## monoclinic HgZnCd₄S₄Se₂ [Cm, #8]
AM05 results
remark: doubtful: it includes the strain energy of another functional's geometry
formation enthalpy: -0.52 eV atom⁻¹

## TiHf2NbC4 [R3m]
AM05 results
remark: doubtful: it includes the strain energy of another functional's geometry
formation enthalpy: -0.91 eV atom⁻¹

## triclinic BaAs₂Te₂Se₆ [P1̄, #2]
GGA-PBEsol results
formation enthalpy: -0.36 eV atom⁻¹

## tetragonal Rh₅Ru₄ [I4/mmm, #139]
r2SCAN-L results
remark: doubtful: it includes the strain energy of another functional's geometry
formation enthalpy: 0.02 eV atom⁻¹

## TlCdSbCl6 [P312]
PET-OMat-S (machine-learned potential) results
formation enthalpy: -1.18 eV atom⁻¹

## orthorhombic CaSr₂P₄ [Fdd2, #43]
r²SCAN results
formation enthalpy: -1.13 eV atom⁻¹

## MgHgSe2 [Cm]
HSE06 results
formation enthalpy: -0.86 eV atom⁻¹

## monoclinic InAu₅Cu₃ [Cm, #8]
GGA-PBEsol results
formation enthalpy: -0.07 eV atom⁻¹

## orthorhombic SrBa₃PBr₅ [Imm2, #44]
OFR2 results
remark: doubtful: it includes the strain energy of another functional's geometry
formation enthalpy: -2.19 eV atom⁻¹

## orthorhombic AgMo₆ [Fmmm, #69]
r2SCAN+D3(BJ)-ATM results
formation enthalpy: 0.15 eV atom⁻¹

## tetragonal WHf₂Si₂ [P4/mbm, #127]
OFR2 results
formation enthalpy: -0.71 eV atom⁻¹

## monoclinic ordered Ge₀.₅Si₀.₅O₂ [Cc, #9]
LDA results
remark: doubtful: it includes the strain energy of another functional's geometry
formation enthalpy: -2.40 eV atom⁻¹

## rhombohedral AlMn₃Sc₂ [R3̄m, #166]
r²SCAN results
remark: doubtful: it includes the strain energy of another functional's geometry
formation enthalpy: -0.03 eV atom⁻¹

## hexagonal Cd₃CuSc₃Si₂ [P6̄2m, #189]
WC results
remark: doubtful: it includes the strain energy of another functional's geometry
formation enthalpy: -0.49 eV atom⁻¹

## rhombohedral Hf₂CSe [R3m, #160]
PET-OMAD-S (machine-learned potential) results
formation enthalpy: -1.22 eV atom⁻¹

## δ′-SrSiO3 [P21/c]
SevenNet-l3i5 (machine-learned potential) results
formation enthalpy: -2.99 eV atom⁻¹
observed: SrSiO3 (C2/c): formation enthalpy = -1633.9 kJ/mol (298 K)

## Co2ZnAl3 [P4/mmm]
SevenNet-0 (machine-learned potential) results
remark: doubtful: it relaxed to a cell whose proportions differ from the given one's by over 8%
formation enthalpy: -0.45 eV atom⁻¹

## rhombohedral Co₃Rh₂ [R3̄m, #166]
GGA-PBEsol results
formation enthalpy: 0.09 eV atom⁻¹

## orthorhombic Ti₅Si₂N₃ [Immm, #71]
r²SCAN results
formation enthalpy: -1.22 eV atom⁻¹

## tetragonal PdRh₄Ti₅ [P4/mmm, #123]
LDA results
remark: doubtful: it includes the strain energy of another functional's geometry
formation enthalpy: -0.71 eV atom⁻¹

## trigonal SnCaTeO₆ [P312, #149]
r²SCAN results
formation enthalpy: -1.95 eV atom⁻¹

## rhombohedral YI₃ [R3̄, #148]
SCAN+rVV10 results
formation enthalpy: -1.87 eV atom⁻¹
observed: formation enthalpy = -598 kJ/mol, or -1.55 eV/atom (298 K)

## hexagonal Fe₃V₂Si [P6₃/mmc, #194]
GGA-PBEsol results
formation enthalpy: -0.37 eV atom⁻¹

## Ag4ZnIn2 [C2/m]
r²SCAN results
formation enthalpy: 0.01 eV atom⁻¹

## TiIrCuAl [F-43m]
vdW-DF-cx results
remark: doubtful: it includes the strain energy of another functional's geometry
formation enthalpy: -0.68 eV atom⁻¹

## tetragonal Ir₂LaGeP [P4/nmm, #129]
HSE06 results
remark: doubtful: it includes the strain energy of another functional's geometry
formation enthalpy: -1.05 eV atom⁻¹

## tetragonal YLiF₄ [I4₁/a, #88]
LDA results
remark: doubtful: it includes the strain energy of another functional's geometry
formation enthalpy: -4.00 eV atom⁻¹

## rhombohedral InSc₂S [R3m, #160]
GGA-PBEsol results
formation enthalpy: -1.24 eV atom⁻¹

## monoclinic Pb₂CN₂BrCl [Cm, #8]
AM05 results
remark: doubtful: it includes the strain energy of another functional's geometry
formation enthalpy: -0.41 eV atom⁻¹

## orthorhombic AgCoRuNb [Pmmm, #47]
HSE06 results
remark: doubtful: it includes the strain energy of another functional's geometry
formation enthalpy: 0.08 eV atom⁻¹

## orthorhombic Ni₂PtCoSiGe [Imm2, #44]
r²SCAN results
formation enthalpy: -0.33 eV atom⁻¹

## monoclinic Sn₅CdS₆ [C2/m, #12]
SCAN results
remark: doubtful: it includes the strain energy of another functional's geometry
formation enthalpy: -0.42 eV atom⁻¹